trigonal RuTa₂ [P3̄m1] by DFT-HSE06 (remark: doubtful: it includes the strain energy of another functional's geometry) → energy difference ΔE with respect to the I4/mmm phase -1.80 meV per atom
orthorhombic In (indium metal) [Cmcm] by BEEF-vdW (remark: doubtful: it includes the strain energy of another functional's geometry) → energy difference ΔE with respect to the I4/mmm phase -0.36 meV per atom